DFT results

The etch step H(g) → H (on the site's neighbour Si), with none of the surface's bonds parted (the first reaction of H• near the Si-Si back bond of (*Si)2SiH2; once the site has reacted with 1 H2) on Si0.5Ge0.5(100)-(2×1), with one H on each dimer atom (near the site: one Si that starts bonded to Si at 2.35, Si at 2.36, Si at 2.39 and Ge at 2.41 Å, 1.22 nm² cell) was studied in r2SCAN+rVV10 (remark: its k-points omit Γ, so the gap may be too wide; one random arrangement of the alloy), where its highest occupied level of the slab relative to the vacuum level before reaction equals -5.07 eV and its vacuum-referenced lowest unoccupied eigenvalue of the slab prior to the step equals -3.31 eV.

The reaction O-H* + O-Ta(NMe2)4* → (O)2Ta(NMe2)3* + HNMe2 (later ligand exchange; following O-H* + Ta(NMe2)5 → O-Ta(NMe2)4* + HNMe2; the grafted Ta is bonded to one O of the surface) on Si(100)-2×1 surface with one OH and one H per dimer and all OH groups aligned on one side of the row (1.18 nm² supercell) was studied in r2SCAN+rVV10 (remark: its k-points omit Γ, so the gap may be too wide), where its highest occupied level of the slab relative to the vacuum level before the reaction equals -4.17 eV and its lowest unoccupied eigenvalue of the slab prior to the step (E_vac = 0) equals -2.62 eV.

The reaction O-GaEt2* + OH → O-GaEt(CH2CH2)* + H2O (hydrogen abstraction by a radical; following O-H* + GaEt3 → O-GaEt2* + C2H6; the grafted Ga is bonded to one O and one OH of the surface) on hydroxylated α-cristobalite SiO2(101) (single silanols, 4.9 OH/nm²) (1.63 nm² supercell) was studied in r2SCAN+rVV10, where its highest occupied level of the slab relative to the vacuum level before the reaction equals -6.14 eV, its lowest unoccupied eigenvalue of the slab prior to the step (E_vac = 0) equals -1.47 eV, its slab HOMO energy vs. vacuum after reaction (any gas-phase product removed) equals -4.21 eV and its slab LUMO energy relative to vacuum after the reaction step (any gaseous product removed) equals -1.82 eV.

The etch step (*N)2(*NH)SiCl + HF(g) + NH3(g) → (*N)(*NH)SiClF + *NH + NH3(g) (HF breaking the Si-N back bond (to *N), with NH3 as the proton's relay) on β-Si3N4(0001) surface with 6.0 Cl atoms and 6.0 NH groups per nm² (1.50 nm² surface cell) was studied in r2SCAN+rVV10 (remark: one edge is a state of the slab's back), where its highest occupied level of the slab relative to the vacuum level before reaction equals -6.42 eV, its vacuum-referenced lowest unoccupied eigenvalue of the slab prior to the step equals -1.85 eV, its slab HOMO energy vs. vacuum after reaction, with any gas-phase product removed equals -6.52 eV and its lowest unoccupied energy level of the slab relative to vacuum after the reaction step and removal of any gaseous product equals -1.93 eV.